CH2NH2* → CH2NH* + H* on Mo(110) | rev-vdW-DF2 (remark: not checked against measurements) | reaction energy at infinite separation of the adsorbed species: -0.86 eV